At the PBE0-D3(BJ) level, the gas-phase reaction LiBr → Li + Br shows a Li-Br bond distance to the departing ligand in the reactant complex of 2.170 Å, a total Wiberg-Mayer bond order to the leaving ligand of 0.34, a relaxed bond force constant k_relaxed for the bond that dissociates of 120 N/m, a Bader charge of the leaving ligand in the reactant of -0.92 e and a bond snapping energy (electronic, unrelaxed fragments) of 410 kJ/mol.